First-principles data

- AlN (F-43m), +3% biaxial strain in the (001) plane: DFT-PBEsol energy relative to the unstrained structure 14.33 meV per atom, direction-averaged in-plane stress σip (positive for tension) 7.040 GPa
- tetragonal SiS2 (No. 122), uniaxially strained by +2.25% along [110]: DFT-r2SCAN energy relative to the unstrained structure 0.960 meV per atom, axial stress under uniaxial loading (tensile positive) 0.679 GPa
- orthorhombic SnSTe (No. 24), -3% [100] uniaxial strain, lateral dimensions fixed: DFT-r2SCAN (remark: without LO-TO splitting) highest phonon wavenumber at q = 0 (without LO–TO splitting) 327 cm-1
- tetragonal MoCu2Al (No. 99): DFT (LDA) density of states within about 0.2 eV of the Fermi energy 0.383 states/eV per atom, mean magnitude of the group velocity on the Fermi surface 5.345 10⁵ m/s
- SrLaAg2Ga2 (P-3m1), +1.2% uniaxial strain along [11-20]: DFT-HSE06 V/N 25.5 Å^3/atom
- monoclinic LiZrAsO5 (No. 15): DFT-HSE06 (remark: doubtful) direction-averaged hole mass mh (harmonic mean) 0.740 m_e
- hexagonal MoPt3 (No. 194): GAM formation enthalpy -0.14 eV atom⁻¹
- HfRh6Ga (P4/mmm): rev-vdW-DF2 formation enthalpy -0.53 eV atom⁻¹
- LaRu2GeP (I4mm), on the lattice of SrRu2GeP: DFT-r2SCAN phonon-limited basal-plane resistivity at 300 K 49.73 micro-ohm cm, ρc (phonon-limited, 300 K) 17.96 micro-ohm cm, electron-phonon coupling constant λ 0.358, electron mean free path λ (300 K) 6.222 nm
- cubic Nb3Ru (No. 225), P = 5 GPa: AM05 density of states within about 0.2 eV of the Fermi energy 0.529 states/eV per atom, mean magnitude of the group velocity on the Fermi surface 5.679 10⁵ m/s
- monoclinic ScAg3As2O8 (No. 12), P = 6 GPa: DFT-HSE06 (remark: doubtful: two programs disagree under PBEsol) computed energy band gap 2.70 eV
- tetragonal CaPtNiGa2 (No. 119): DFT-PBEsol intrinsic resistivity at 300 K 18.6 micro-ohm cm
- Ga5AlP2As4 (R3): DFT-HSE06 V/N 22.1 Å^3/atom
- orthorhombic HfIrCu (No. 63), under biaxial strain of -2.25% in the (010) plane, other dimensions fixed: DFT-r2SCAN (remark: without LO-TO splitting) highest phonon wavenumber at q = 0 (without LO–TO splitting) 264 cm-1
- orthorhombic VW2NbC4 (No. 65): optPBE-vdW (remark: doubtful: it includes the strain energy of another functional's geometry) formation enthalpy -0.21 eV atom⁻¹
- Cs2TiF4Cl2 (C2/m): vdW-DF-cx computed energy band gap 3.43 eV
- tetragonal LiAlTe2 (No. 122): DFT-PBEsol εs 8.4
- tetragonal TiVSi (No. 129): DFT-HSE06 V/N 14.2 Å^3/atom
- rhombohedral Hg5S2Se2Te (No. 160): PET-MAD-S 1.6 (machine-learned potential) lowest optical phonon frequency at Γ (imaginary shown as negative) 16.65 cm-1
- orthorhombic ordered Sn0.4Si0.1Ge0.5 (No. 44), (010) in-plane biaxial strain of -2%: DFT-r2SCAN a 4.151 Å, unit cell dimension b 4.307 Å, lattice parameter c 29.60 Å, theoretical density 5.434 g cm⁻³, mean NN distance 2.538 Å, shortest Si–X distance (X in the first shell) 2.445 Å
- monoclinic Na3LiSr2O4 (No. 8): DFT-HSE06 computed energy band gap 4.37 eV
- tetragonal AgY2AsTe2 (No. 119), at the lattice parameters of AgIn2AsTe2: DFT-r2SCAN computed Eg (direct) 1.529 eV
- trigonal In2GaAsSb2 (No. 156), (0001) in-plane biaxial strain of +0.75%: SevenNet-0+D3(BJ) (machine-learned potential) V/N 30.9 Å^3/atom
- tetragonal HfPt2Ag (No. 123): DFT-PBEsol bulk modulus 201 GPa
- rhombohedral ordered Cd0.25Zn0.75Se (No. 160), (11-20) in-plane biaxial strain of -1.2%: DFT-r2SCAN energy relative to the unstrained structure 2.400 meV per atom, direction-averaged in-plane stress σip (positive for tension) -1.331 GPa
- tetragonal BaLa3Zn2 (No. 99): PET-OMat-S (machine-learned potential) formation enthalpy -0.16 eV atom⁻¹
- tetragonal Rb2AgCl7 (No. 139): evGW@r²SCAN computed energy band gap 2.85 eV
- rhombohedral InGa3Te2Se2 (No. 160): r²SCAN+D4 computed Eg (direct) 0.614 eV
- triclinic CuPS4 (No. 2): rVV10 direction-averaged hole mass mh (harmonic mean) 1.516 m_e, Voigt–Reuss–Hill shear modulus 6.79 GPa, Young's modulus (Voigt–Reuss–Hill average) 18.23 GPa, polycrystalline Poisson's ratio ν (Hill average) 0.342
- tetragonal Sr4AuGa (No. 123): DFT-PBEsol formation enthalpy -0.38 eV atom⁻¹
- tetragonal ZrScRu2Co4C2 (No. 139): MACE-MPA-0 (machine-learned potential) Voigt–Reuss–Hill shear modulus 85.81 GPa, Young's modulus (Voigt–Reuss–Hill average) 222.5 GPa, ω_max(Γ) of the simulation cell 578.3 cm-1, ScRuCo2C–ZrRuCo2C mixing energy (P4/mmm endmembers as reference) 1.336 meV per atom, polycrystalline Poisson's ratio ν (Hill average) 0.297, longitudinal wave velocity of the polycrystalline aggregate 5.983 km/s
- Mo2Ru3Al2Rh (Amm2): DFT-r2SCAN formation enthalpy -0.25 eV atom⁻¹